First-principles data

PET-OMat-S (machine-learned potential) gives cubic Co8In3Mn4Zn (Pm-3m) (under biaxial strain of +0.5% in the (110) plane) an energy relative to the unstrained cell of 0.527 meV/atom and a mean in-plane stress, positive in tension of 1.324 GPa.